compound & case & method & remark & result \\
\hline
a-SiO2 with a low mass density & reaction Si-O + HF → Si-F + H-O of one molecule with one Si-O bond, single typical site: bond length 1.61 Å, Si under attack with 4 O neighbors, departing O with 2 Si neighbors and a bond angle of 146° & r²SCAN+rVV10 & barely checked against measurements; the glass is a bond-switching model; probably about 0.2 eV too low, to judge by coupled cluster on molecules; the attacked bond doesn't fully break & TS energy (relative to the isolated molecule and bare glass) 0.88 eV; reaction barrier measured from the molecule's most stable state beside the bond 1.24 eV \\
clean Ru(0001) surface & reaction [C6H5N]H* + Hf(NMe2)4 → [C6H5N]Hf(NMe2)3* + HNMe2 (Hf(NMe2)4 = tetrakis(dimethylamido)hafnium) at a full inhibitor layer of aniline (bound by aniline → C6H6N* + ½ H2; 1.9 per nm²), cell footprint 1.57 nm² & optB88-vdW//r²SCAN+rVV10 & not checked against measurements & transition-state level, with the zero of energy at the separated reactants -0.54 eV; transition-state energy relative to the adsorbed state 0.66 eV; ΔE_rxn (separated reactants → adsorbed products) -1.62 eV; reaction energy from the separated reactants to the separated products -0.87 eV \\
clean W(110) surface & reaction Hf(NMe2)4 → C8H23HfN4* + H* (by C-H scission; Hf(NMe2)4 = tetrakis(dimethylamido)hafnium) at a full inhibitor layer of acetylacetone (enol) (bound by Hacac → C5H7O2* + ½ H2; 2.7 per nm²), cell footprint 1.48 nm² & optB88-vdW//r²SCAN+rVV10 & not checked against measurements; an unconfirmed saddle & transition-state level, with the zero of energy at the separated reactants 0.94 eV; transition-state energy relative to the adsorbed state 1.87 eV; transition-state energy difference between the inhibited and uninhibited surfaces (inhibited − uninhibited, each at its best site) 3.86 eV \\
amorphous Si3N4 & reaction Si-N + H2 → Si-H + H-N of one molecule with one Si-N bond, at one 1.74 Å bond picked as typical, with the attacked Si bonded to 4 N, and the leaving N to 3 Si at angles of 93° and 145° to the bond & r²SCAN+rVV10 & barely checked against measurements; a learned potential made the glass; other bonds change too; probably about 0.2 eV too low, to judge by coupled cluster on molecules; the attacked bond doesn't fully break & TS energy (relative to the isolated molecule and bare glass) 2.42 eV; reaction barrier measured from the molecule's most stable state beside the bond 1.16 eV \\
amorphous Al2O3 surface with an OH density of 7.2 nm⁻² & reaction O-H* + AlMe2(OiPr) → O-AlMe2* + iPrOH (AlMe2(OiPr) = isopropoxodimethylaluminium) at a full inhibitor layer of aniline (bound by aniline + OH* → C6H6N* + H2O; 4.5 per nm²), less one molecule per cell,, cell footprint 1.11 nm² & r²SCAN+rVV10 & not checked against measurements; an unconfirmed saddle; one patch of a glass that a learned potential made; the slab has a lower form & transition-state level, with the zero of energy at the separated reactants -0.24 eV; transition-state energy relative to the adsorbed state 0.80 eV; transition-state energy difference between the inhibited and uninhibited surfaces (inhibited − uninhibited, each at its best site) 2.17 eV \\